First-principles data

- ScRuCd₂ (Fm-3m): r²SCAN+SOC volume 18.2 Å³ per atom
- GeHfO4 (P21/m), -1.5% uniaxial strain along [100]: PBEsol energy relative to the unstrained cell 0.688 meV/atom, uniaxial stress, positive in tension -0.502 GPa
- chalcopyrite lithium selenoindate (I-42d): SCAN electron effective mass 0.24 electron masses
- vacancy-ordered double perovskite rubidium hexaiodopalladate(IV): PET-OMat-S (machine-learned potential) bulk modulus 9 GPa
- La₂FeAlO₆ (Fm-3m), pressurized to 2.5 GPa: PBEsol largest spin moment on one atom 0.873 μB
- AlBNAs (R3m), (10-10) plane strained biaxially by -0.75%: PET-OMat-S (machine-learned potential) energy relative to the unstrained cell 1.388 meV/atom, mean in-plane stress, positive in tension -2.491 GPa
- Pb₂SnSeTe₂ (Imm2), (010) plane strained biaxially by -1.6%: PBEsol volume 30.0 Å³ per atom
- Bi₂InSbTe₆, 2D slab, biaxial in-plane strain ε = +2%: PBEsol (remark: doubtful) electron affinity 4.71 eV